DFT results

With rSCAN, we obtain for the barium strontium oxide BaSr₃O₄ [#221] (remark: doubtful: it includes the strain energy of another functional's geometry) an excess enthalpy over a mechanical mixture of Fm3̄m SrO and Fm3̄m BaO of 47.69 meV atom⁻¹.